Simulation summary

r2SCAN+rVV10 predicts that a shorted capacitor of wurtzite GaN (0001) between V-ended VN(111) electrodes (8 cation planes thick, rock-salt VN strained to fit the film, single domain, at the interface that the polarization points toward) (remark: not checked against measurements; an interface reacted; the film reconstructed here) has a number of contacts per unit area between film N and electrode V atoms of 9.8 per nm², a length of the shortest contact between nitrogen in the film and vanadium in the electrode of 1.89 angstrom, an interatomic distance averaged over N(film)···V(electrode) contacts of 1.94 angstrom, a number of contacts per unit area between film Ga and electrode V atoms of 21.2 per nm², a length of the shortest contact between gallium in the film and vanadium in the electrode of 2.51 angstrom and an interatomic distance averaged over Ga(film)···V(electrode) contacts of 2.92 angstrom.